rev-vdW-DF2//r²SCAN+rVV10 gives the reaction Al* + 3 F* + 2 HCOOH(g) → Al vacancy + AlF(HCOO)2(g) + 2 HF(g) at a top Al atom (originally bonded to 5 F) on α-AlF3 (11-20) (A = 1.39 nm² per surface cell) (remark: r2SCAN+rVV10 missed its lab check on which materials etch) an overall reaction energy per removed atom of 3.44 eV.